formula & functional & Hf–H distance in the transition state, breaking bond [Å] & magnitude of the imaginary vibrational wavenumber at the saddle point, slab kept rigid [cm-1] & net atomic Bader charges summed over the adsorbate in the transition state [e] & change in forward activation energy on including zero-point energy [eV] \\
\hline
the reaction HfHCl* → HfCl* + H* on Hf/N-terminated HfN(100) & rev-vdW-DF2 & 3.35 & 343 & -0.55 & -0.07 \\